AuAg3 (#63), (001) surface, film thickness 4.7 Å
functional: r2SCAN
electronic DOS in a window of about ±0.2 eV centered on the Fermi energy: 0.264 states/eV per atom

ScHfPd6 (#194), v_Pd[0] defect (site 1 of 2), 32-atom supercell, elemental reference states
functional: HSE06
remark: doubtful: it includes the strain energy of another functional's geometry
formation energy E_f: 2.11 eV

YSiO (#166), (11-20) surface, film thickness 7.5 Å
functional: PBEsol
CBM depth below vacuum: 3.56 eV

Ti2C (Fd-3m), neutral C vacancy, 24-atom cell, Ti-rich
functional: PBEsol
formation energy E_f: 0.94 eV

Mg5Hf3 (#123), Pb_Mg defect (site 3 of 3), sublattice concentration 1/20
functional: vdW-DF2
electronic DOS in a window of about ±0.4 eV centered on the Fermi energy: 0.725 states/eV per atom

MgCdHg2Se4 (P4mm)
functional: r2SCAN
unit-cell edge length a: 3.966 Å
lattice parameter c: 11.72 Å
ρ: 7.689 g cm⁻³
average nearest-neighbor distance: 2.791 Å
mean nearest-neighbour (NN) distance of selenium for a coordination number of 6: 2.847 Å

Y4BiAs2Se (#10), Lu_Y defect (next to 3 As, 2 Bi and 1 Se), sublattice concentration 1/16
functional: r²SCAN+SOC
remark: doubtful: it includes the strain energy of another functional's geometry
substitution energy E_sub: 0.36 eV

SrZnSn2 (P21/m)
functional: r²SCAN+D3(BJ)-ATM
remark: doubtful: it includes the strain energy of another functional's geometry
formation energy from the elements: -0.48 eV atom⁻¹

Rb2NaP (#194), (10-10) surface, film thickness 4.6 Å
functional: r²SCAN+SOC
calculated energy gap: 0.16 eV

PdNiZn5 (#123), Pt_Ni defect, sublattice concentration 1/4
functional: LDA
remark: doubtful: it includes the strain energy of another functional's geometry
substitution energy E_sub: -0.61 eV

TiVSi (#129)
functional: MS1
electronic DOS in a window of about ±0.4 eV centered on the Fermi energy: 0.543 states/eV per atom

RbTl3I4 (Cmmm), neutral O interstitial, 32-atom cell, from the pure elements
functional: LDA
remark: doubtful: it includes the strain energy of another functional's geometry
formation energy E_f: 0.40 eV

Ti5Co6Zn (#71), (001) surface, film thickness 12.4 Å
functional: r2SCAN
remark: doubtful
net spin moment: 0.22 μB/atom

Ti5Se4 (#87), C_Se defect, sublattice concentration 1/12
functional: MS-B86bl
electronic DOS in a window of about ±0.4 eV centered on the Fermi energy: 0.764 states/eV per atom

Sn2GeTeSe3 (#8)
functional: AM05
remark: doubtful: it includes the strain energy of another functional's geometry
formation energy from the elements: -0.26 eV atom⁻¹

CuSnSb (#216), (110) surface, film thickness 4.6 Å
functional: r2SCAN
work function Φ: 4.51 eV

Nb2Te3 (P21/m), (010) surface, 3.6 Å film
functional: HSE12s
remark: doubtful: this k-mesh is coarse for a metal
CBM depth below vacuum: 4.50 eV

Y2OBr2, two-dimensional crystal
functional: r²SCAN+D3(BJ)-ATM
ionization energy: 4.33 eV

stannite Cu2HgSnSe4 (#121), Be_Sn defect, sublattice concentration 1/4
functional: BEEF-vdW
substitution energy E_sub: 0.18 eV

Pb4CdTeSSe3 (#6)
functional: PBEsol
directional harmonic mean hole mass ⟨1/m_h*⟩⁻¹: 0.264 m₀
ΔH_mix relative to Pb4CdS2Se3 (R3m) and Pb4CdTe2Se3 (R3m): 9.592 meV atom⁻¹

rutile RuO2, Ge_Ru defect, sublattice concentration 1/8
functional: optB88-vdW
remark: doubtful: it includes the strain energy of another functional's geometry
substitution energy E_sub: -0.81 eV

BaNiSiGe (#6)
functional: PBEsol
calculated energy gap: 0.00 eV

Hf3ZrC2Sn2 (#156), v_C[0] defect (next to 3 Hf and 3 Zr), 32-atom supercell, elemental reference states
functional: PBEsol
formation energy E_f: 3.17 eV

BaNiO2 (#63), (100) surface, film thickness 5.6 Å
functional: HSE06
calculated energy gap: 1.92 eV